Calculated properties

Formula & Symmetry & System & Theory & Result \\
\hline
CaYSe2 & P4/mmm, tetragonal & - & SG4 & calculated bandgap 0.0 eV \\
ruthenium monosilicide & P2_1/c, monoclinic & - & optB88-vdW & average DOS within approximately ±0.2 eV of the Fermi level 0.578 states/eV per atom \\
Mo2Pd5Ir & Amm2 & +3.38% shear strain between [100] and [001] & r²SCAN & average DOS within approximately ±0.2 eV of the Fermi level 0.725 states/eV per atom; strain energy Es 3.906 meV/atom; τ 2.526 GPa \\
Li2Al2Te3Se & C2 & - & GGA-PBEsol & volume 28 Å3/atom \\